{"formula": "Hf0.75Zr0.25O2 with the monoclinic P21/c structure and 3.12% cationic substitution by Si", "case": "fully relaxed, single Hf23Zr8SiO64 SQS", "xc": "hybrid DFT (HSE06)", "mean static dielectric constant at fixed strain": 17.3, "minimum principal value of the static relative permittivity tensor at fixed strain": 14.8, "intermediate principal static dielectric constant at constant strain": 17.6, "largest principal low-frequency dielectric constant, clamped (fixed strain)": 19.7}
{"formula": "RuSi", "sg": "Pm-3m", "case": "pulled along [100] under a steady isostatic pressure of 4 GPa, otherwise free to deform, stress and strain zeroed after pressurization", "xc": "DFT (r2SCAN)", "remark": "not checked against measurements; in r2SCAN an instability sets in before the peak", "ideal tensile strength σ_ideal at the first Cauchy stress maximum [GPa]": 31.0, "engineering tensile strain at peak stress [%]": 10.9}
{"formula": "Si(100)-(2×1), with one F on each dimer atom", "case": "etch step F(g) → F (on its neighbour Si), with the surface's Si-Si parted (the first reaction of F• near the C-Si back bond of (*Si)2CF2; once the site has reacted with 1 F2; C in place of the reacting Si atom), 1.18 nm² cell", "xc": "r2SCAN+rVV10", "remark": "its electronic state is in doubt; the etchant has already bound at the start; the saddle may be that of another motion", "change in zero-point energy from the separated reactants to the transition state [eV]": 0.02}
{"formula": "Cl impurity at the coincidence interface of (111)-oriented Cu and (110)-oriented W", "case": "A = 1.11 nm² per solute, coincidence lattice of 10:8 surface meshes, azimuthal rotation 5.3°, W strained by -0.3% and -2.3%", "xc": "DFT (PBEsol)", "remark": "not checked against measurements; an idealized interface, with no sites tried inside the W", "impurity segregation energy from substitutional solution in bulk copper, energetically most favourable site (negative if bound) [eV]": -0.29}
{"formula": "TiSi", "sg": "Pnma", "case": "(110)-oriented surface, FeB type, b < c < a, 15.9 Å slab relaxed in a 1×1 surface cell, cleaved between planes 0.47 Å apart, Ti-terminated on both sides, Si atom 0.29 Å beneath the outermost atom", "xc": "DFT (r2SCAN)", "outward displacement from the ideal bulk position [Å]": 0.13, "in-plane displacement from the bulk position [Å]": 0.07, "Bader effective charge Q [e]": -1.15, "nearest-neighbor Si-Si distance [Å]": 2.359}
{"formula": "gaseous GaEt2", "case": "name: diethylgallium", "xc": "binary-encounter-Bethe (BEB) theory on G0W0 levels//ωB97X-D3(BJ)", "remark": "not checked against measurements", "position of the maximum in the electron ionisation cross-section [eV]": 70}
{"formula": "the intermediate in the aqueous cleavage of the Ga-O bond of GaCl2(H2O)-OGa(OH)2(H2O) (a cluster model of Ga2O3) by HF", "case": "3 further explicit waters, etchant at 1 mol/L, a path on which the metal first binds the new group; at this point: with the bond whole and a new group other than water on the metal", "xc": "B3LYP-D4/C-PCM", "Ga(central)–O(leaving) bond length [Å]": 1.874, "Ga-F bond length (entering group) [Å]": 1.827, "∠(new bond, bond to LG) [degrees]": 105}
{"formula": "Hf0.5Zr0.5O2/SiO2 on Si(001)", "case": "O atom (bonded to 1 Si at 1.61 Å and 1 Zr at 1.97 Å with an angle of 125°; 5.1 Å from the defect's centre; 2.2 Å into the amorphous SiO2 from the SiO2/Hf0.5Zr0.5O2 interface nearest the channel's lower face) at interstitial H (charge -1; 1.8 Å into the amorphous SiO2 from the SiO2/Hf0.5Zr0.5O2 interface nearest the channel's lower face) in a stack", "xc": "r2SCAN ΔSCF on HSE06 geometries", "remark": "atoms' shifts narrowly missed their lab check; one small model of the interface", "ΔE_B(O 1s) relative to the average inside the defect-free amorphous SiO2 on the upper channel surface [eV]": -1.84}
{"formula": "tetragonal TiPbO3", "sg": "P4mm", "case": "Pd_i", "xc": "DD-RSH-CAM", "remark": "this charge state isn't settled", "shortest Pd–O bond length, q = +4 [Å]": 1.98, "shortest Pd–O bond length, q = +3 [Å]": 1.96, "shortest Pd–O bond length, q = +2 [Å]": 1.97, "shortest Pd–O bond length, q = +1 [Å]": 2.11, "shortest Pd–O bond length, q = 0 [Å]": 2.12}
{"formula": "the reaction H2O2* → 2 OH* on Pt(111)", "xc": "rev-vdW-DF2", "d_TS(O–O) of the breaking bond [Å]": 1.57, "ν_imag of the transition state (magnitude, slab frozen) [cm⁻¹]": 317, "q_ads(TS), net Bader charge [e]": 0.03, "zero-point vibrational energy correction to the forward reaction barrier [eV]": -0.03}
{"formula": "SiCl4 adsorbed on Si-terminated tetragonal MoSi2(112) precovered with 4.0 PF3 per nm²", "case": "surface cell area 1.24 nm²", "xc": "rev-vdW-DF2", "remark": "the surface itself rearranges; the layer rearranges into a lower form than its reference; an adsorbed state may be short-lived; the layer has a lower arrangement that the search missed; the search may have missed a lower arrangement of the layer", "Bader charge on the adsorbate (net) [e]": 0.02, "work function shift upon adsorption [eV]": 0.04, "highest unscaled harmonic adsorbate frequency ω_max [cm⁻¹]": 592}
{"formula": "ZrHfO4", "sg": "Pc", "case": "Mg_Hf–W_Hf center, polar orthorhombic phase, alternating Hf/Zr (001) layers, charge state +1, S = 1/2, approximately C1 symmetry", "xc": "r2SCAN on HSE06 geometries", "summed spin population Σρ(Hf) [electrons]": -0.01, "summed spin population Σρ(Mg) [electrons]": -0.01, "summed spin population Σρ(O) [electrons]": 1.04, "summed spin population Σρ(W) [electrons]": 0.00, "summed spin population Σρ(Zr) [electrons]": -0.02}
{"formula": "NH3* + O* → NH2* + OH* step on C54-structured TiSi2(131) with Si/Ti termination, Miller indices referred to axes a < b < c", "xc": "rev-vdW-DF2", "remark": "not checked against measurements", "reaction energy at infinite separation of the adsorbed species [eV]": 0.73}
{"formula": "monoclinic HfO2", "case": "Ba_Hf–Cu_i center, charge +1, spin 1, about C1 symmetry, nucleus: O with 2 Hf at 2.01 to 2.05 Å, 1 O at 2.04 Å and 1 Ba at 2.44 Å, 3.82 Å from the atom with the most spin", "xc": "PBEsol on HSE06 geometries", "a_iso(¹⁷O) [MHz]": -22.1, "anisotropic ¹⁷O hyperfine coupling constant b (A∥ = a + 2b) [MHz]": -33.3, "nuclear quadrupole coupling constant of ¹⁷O [MHz]": -5.74, "Voronoi atomic spin population ρ [electrons]": 0.406}
{"formula": "reaction Co(Me-amd)2* → Co(Me-amd)* + Me-amd* on Si-terminated CoSi2(111) precovered with 16.1 Si per nm²", "case": "1.49 nm² cell, Me-amd: N,N'-dimethylacetamidinate", "xc": "harmonic transition-state theory on optB88-vdW//rev-vdW-DF2", "remark": "the same calculation in rev-vdW-DF2 missed its lab check on clean surfaces' barriers; the saddle has no imaginary mode on a rigid slab; may be too fast, as any rise to the separated fragments isn't counted", "200 °C forward rate constant, log10(k/s⁻¹)": 5.0, "300 °C forward rate constant, log10(k/s⁻¹)": 6.4, "400 °C forward rate constant, log10(k/s⁻¹)": 7.4, "log10 of the reactive sticking probability at 300 °C": 0.0}
{"formula": "polar Pca2₁ phase of ZrO2 with 6.25 cat.% La and compensating vacancies on 1.56% of O sites", "case": "epitaxial constraint: polar phase (001), biaxial strain -2%, orientation of lowest energy for this phase, 1 SQS, Zr30La2O63", "xc": "DFT (LDA)", "remark": "not checked against measurements", "shortest lattice parameter of the pseudocubic cell [Å]": 4.941, "intermediate edge length of the pseudocubic cell [Å]": 5.134, "longest pseudocubic lattice constant [Å]": 5.263}
{"formula": "GaAl3P4", "sg": "P-43m", "case": "interstitial Ta, an ordered alloy", "xc": "r2SCAN with HSE06 band edges", "remark": "a lower state may be missing; spin-orbit coupling matters here, and is left out; less sure for a partly filled d or f shell", "(+2/+1) CTL above the VBM [eV]": 1.05, "(+2/+1) CTL below the CBM [eV]": 1.25, "(+1/0) CTL above the VBM [eV]": 1.77, "(+1/0) CTL below the CBM [eV]": 0.53}
{"formula": "Al3InAs4", "sg": "P-43m", "case": "Cl_As, ordered alloy", "xc": "r2SCAN with HSE06 band edges", "upper limit of the stable charge-state range [e]": 2, "lowest charge state that is stable [e]": 0.00}
{"formula": "V_Al near the Si3N4/Al0.25Ga0.75N interface on the polar faces of Al0.25Ga0.75N", "case": "1.4 Å inside Al0.25Ga0.75N from its N-polar (000-1) interface with Si3N4 (interface 2), bonded to 4 N", "xc": "hybrid DFT (HSE06)", "remark": "one site in one model; includes a wider rearrangement of the stack; this method missed its lab check; includes rebonding", "1D configuration coordinate offset ΔQ, charge states +3/+1 [amu^½ Å]": 15.6}
{"formula": "θ_O = 0.5 ML on W(110), threefold hollow sites, (2×1)", "case": "band of the umbrella of CH3 bonded to N (mixed with the antisymmetric deformation of CH3 bonded to N; 2 modes per cell) at the reacting site after the step SiMe3(NMe2) → SiMe3* + NMe2*, cell area 1.1 nm²", "xc": "r2SCAN+rVV10", "remark": "not checked against measurements; the product may have lower forms", "absolute IR intensity A per cell (E-field perpendicular to the surface) [km/mol]": 0.1}
{"formula": "a-InGaZnO4 with interstitial O", "case": "at a site where it rests at charge 0 as a peroxide ion, with O bonded to Ga at 1.86 Å, and O bonded to Zn at 2.01 Å, In at 2.15 Å", "xc": "DFT (r2SCAN)", "remark": "a learned potential made the glass; not checked against measurements, and a related check on crystals missed; a single hole may be bound too weakly; one site in one model; includes a lasting rearrangement of the glass; a lower form of another sort isn't counted", "effective correlation energy U_eff [eV]": -0.80}
{"formula": "reaction AlH3(N(CH3)3)* → AlH2(N(CH3)3)* + H* on Al/Ni-terminated NiAl(110) precovered with 0.6 iPr-amd per nm²", "case": "1.64 nm² cell, iPr-amd: N,N'-diisopropylacetamidinate", "xc": "harmonic transition-state theory on r2SCAN+rVV10//rev-vdW-DF2", "remark": "the same calculation in rev-vdW-DF2 missed its lab check on clean surfaces' barriers; may be too fast, as any rise to the separated fragments isn't counted", "200 °C forward rate constant, log10(k/s⁻¹)": 12.7, "300 °C forward rate constant, log10(k/s⁻¹)": 12.8, "400 °C forward rate constant, log10(k/s⁻¹)": 12.8, "common logarithm of the reaction probability per surface collision from the gas phase at 300 °C, layer blocking not included": 0.0}
{"formula": "substitutional Mn_Ti at the coincidence-site interface of C54-structure TiSi2(001) with WC-structured TaN(0001) terminated by Ta", "case": "lowest-energy site, 1.38 nm² per solute atom, 7:19 surface-cell supercell match, 4.2° in-plane twist, strain of -1.2% and -1.8% applied to TaN, a < b < c", "xc": "DFT (r2SCAN)", "remark": "an idealized interface, with no sites tried inside the TaN; the host has moments that may be an artifact", "solute-to-nearest-Si distance for the Mn solute [Å]": 2.37, "solute-to-nearest-Ta distance for the Mn solute [Å]": 2.70, "solute-to-nearest-Ti distance for the Mn solute [Å]": 3.04, "q_Bader of the Mn solute [e]": 0.12, "local magnetic moment of the Mn solute from Hirshfeld analysis [Bohr magnetons]": 2.31, "Voronoi cell volume of the Mn solute [Å3]": 14.1}
{"formula": "wurtzite GaN", "sg": "P6_3mc", "case": "B_Ga–Sc_Ga center, charge 0, Cs symmetry, local vibrational mode: the 6th highest of 6, mainly a stretch of N-B, in a phonon gap", "xc": "DFT (r2SCAN)", "angle between the c axis and the displacement of the defect B atom [degrees]": 65}